First-principles data

orthorhombic In₆SbBi₅ (#25), under biaxial strain of -1% in the (001) plane | WC (remark: doubtful) | N(E) within ~0.4 eV of E_F 0.276 states/eV per atom
orthorhombic CuNi₂O₃ (#63) | PBE | N(E) within ~0.4 eV of E_F 0.560 states/eV per atom | spin polarization near the Fermi level 13.18 % | largest single-site spin moment (m_max) 1.406 Bohr magnetons | E − E(Cmmm ordering) -21.99 meV per atom
orthorhombic HfZrNb₂Se₈ (#25), at 7.5 GPa | LDA | N(E) within ~0.4 eV of E_F 0.421 states/eV per atom
W2V2Ge3Si5 (Pm) | r2SCAN | N(E) within ~0.4 eV of E_F 0.306 states/eV per atom